Simulation summary

Calculations on the 12-cation-layer unsupported (110) slab of anatase TiO2 (space group I41/amd) (H2O uptake: 3 per 25 Å² per face) with r2SCAN on r2SCAN+rVV10 geometries (remark: not checked against measurements; these methods wrongly put other TiO2 phases below rutile) yield an excess energy over bulk rutile (space group P42/mnm) and isolated H2O at 0 K of -231.7 meV per cation and an energy of the parent bulk crystal relative to bulk rutile (P42/mnm) of -42.5 meV per cation.